Simulation summary

[r²SCAN+rVV10] BaYAgSe3 (Cmcm), (001) surface, ending in half a plane of BaAgSe over Se, from the bulk band edges: E_vac − E_VBM = 4.65 eV
[r2SCAN] Gd2GeO5 (Pnma), (210) surface, ending in 3 O over 2 O, from the bulk band edges: E_vac − E_VBM = 6.24 eV
[HSE06] LaTa3O9 (C2/m), (001) surface, ending in 6 O over 3 Ta, from the bulk band edges: E_vac − E_VBM = 8.21 eV
[HSE06] Y2VO4(PO4) (I-4m2), (3 1 0) facet, O (out of YVO2) termination above O, O, YP and O, from the bulk band edges: E_vac − E_VBM = 8.68 eV
[HSE06] (0 0 1) Cu2CdGeTe4 surface (I-42m), half a plane of Cu termination above 2 Te, from the bulk band edges: E_vac − E_VBM = 4.92 eV
[r2SCAN] (0 1 0) NaSc(HPO4)2 surface (Cc), HO termination above 2 O, O, H, half a plane of P, PO, O and HO, from the bulk band edges: E_vac − E_VBM = 7.79 eV
[HSE06] Ag2ZnFeF7 (Imma), (110) surface, ending in half a plane of F over F and F, from the bulk band edges: E_vac − E_VBM = 7.64 eV
[r²SCAN+rVV10] (1 0 -1) Nb3Se5Cl7 surface (P21/m), 3 Se termination above Cl, from the bulk band edges: E_vac − E_VBM = 5.64 eV
[r2SCAN] SnIrS (P21/c), (100) surface, ending in S over Ir, from the bulk band edges: E_vac − E_VBM = 5.00 eV
[HSE06] lanthanum titanium sulfide (La6Ti3S14) (P3), (10-10) facet, S termination above S, La, TiS and S, from the bulk band edges: E_vac − E_VBM = 4.73 eV
[r2SCAN] (0 0 1) LaBN2 surface (P-1), LaN termination above N, from the bulk band edges: E_vac − E_VBM = 2.96 eV
[HSE06] calcium yttrium copper sulfide (CaYCuS3) (Cmcm), (0 1 1) facet, Cu termination above S, from the bulk band edges: E_vac − E_VBM = 6.42 eV